First-principles data

Task: estimate the PBEsol ΔSCF on r2SCAN+rVV10 geometries result for a surface Ru atom (bonded to H and 9 Ru, and to S of the adsorbate; 0.1 Å above the adsorbate-free surface's top heavy atom) beside reacted PhSH (split into C6H5S (on Ru) and H (on Ru)) on bare Ru(0001) (coverage 0.99 per nm²) (remark: its lab check passed, but had no case like this; other products may be lower).
Answer: Ru 3d5/2 binding energy (referenced to the Fermi level, calibrated to one measured line) 279.80 eV and Ru 3d5/2 binding energy shift relative to the substrate peak -0.20 eV